DFT results

Si(100)-(2×1), with one H on each dimer atom, band of the Si-H stretch of SiH bonded to three Si (the lower in wavenumber of 2 such; one mode per cell) at the reacting site after the step Si-H* + Mo(NtBu)2(NMe2)2 → Si-Mo(NtBu)2(NMe2)* + HNMe2, 1.2 nm² cell by rev-vdW-DF2 (remark: the product may have lower forms) -> mean length of the bonds involved in the stretch 1.509 Å
2H-MoTe2 (P63/mmc), Pt_i by DD-RSH-CAM -> nearest-neighbour distance d_NN of Pt (neighbour: Te), charge 0 2.51 Å